At the DFT-r2SCAN level, the Y-Au-Al compound Y₃Au₂Al₄ [C2/m, no. 12] shows an elastic constant C11 of 162 GPa, an elastic constant C12 of 61.4 GPa, an elastic constant C13 of 40.3 GPa, an elastic constant C22 of 186 GPa, an elastic constant C23 of 57.1 GPa and an elastic constant C33 of 157 GPa. According to r²SCAN+rVV10, La4AsNSe2 [P2/m] has a volume of 26.0 Å^3/atom. At the r²SCAN+rVV10 level, C₉H₇Br₂NO₂ [Cc, no. 9] shows an average net Bader charge per C atom of 0.30 e, an average net Bader charge per H atom of 0.16 e, an average net Bader charge per O atom of -1.19 e, an average net Bader charge per N atom of -1.33 e and an average net Bader charge per Br atom of -0.05 e. According to DFT-r2SCAN, Ti₄IrSb₂ (titanium iridium antimonide) [I4/mcm, no. 140] has a mean atoms-in-molecules (AIM) basin volume for Ti of 11.9 Å³, a mean atoms-in-molecules (AIM) basin volume for Ir of 23.0 Å³ and a mean atoms-in-molecules (AIM) basin volume for Sb of 33.4 Å³. According to DFT-r2SCAN, thortveitite-type zinc pyrovanadate has an effective electron mass at 27° to the ab-plane normal of 1.4 mₑ, a conduction-band effective mass at 27° from the a axis of 1.9 mₑ and an electron effective mass along the b axis of 4.3 mₑ. According to DFT-r2SCAN, the La-Pt-Au-Al compound La₅Pt₄AuAl₁₅ [I4mm, no. 107] has a B0 of 96 GPa. At the DFT-r2SCAN level, the Ag-Au-Zn compound AgAu₅Zn₂ [Pbam, no. 55] shows an imaginary dielectric function ε2 (interband only) at 0.5 eV of 97, an imaginary dielectric function ε2 (interband only) at 0.75 eV of 42, an imaginary dielectric function ε2 (interband only) at 1 eV of 17, an imaginary dielectric function ε2 (interband only) at 1.25 eV of 9.3, an imaginary dielectric function ε2 (interband only) at 1.5 eV of 5.9 and an imaginary dielectric function ε2 (interband only) at 2 eV of 4.4. At the DFT-HSE06 level, KSrCdBr₅ (potassium strontium cadmium bromide) [C2/c, no. 15] shows a calculated smallest direct band-gap energy Eg,dir of 4.56 eV and a bandgap calculated with spin–orbit coupling (SOC) of 4.46 eV. According to DFT-HSE06, Fe₂Ge (iron germanide) [P3̄m1, no. 164] has a calculated bandgap energy of 0.00 eV. At the r²SCAN+rVV10 level, Sc3Bi2Se [C2/m] shows a Sc 3d contribution to N(EF) in states per eV per Sc atom of 0.72, a Bi 6s contribution to N(EF) in states per eV per Bi atom of 0.004, a Bi 6p contribution to N(EF) in states per eV per Bi atom of 0.097 and a Se 4p contribution to N(EF) in states per eV per Se atom of 0.040. At the DFT-HSE06 level, RbNpPo₂ [R3̄m, no. 166] shows a calculated bandgap energy of 1.63 eV. According to DFT-r2SCAN, NbNi2Al3 [P4/mmm] has a nearest-neighbour Ni–Al distance of 2.46 Å and a NN Nb–Nb separation of 2.86 Å.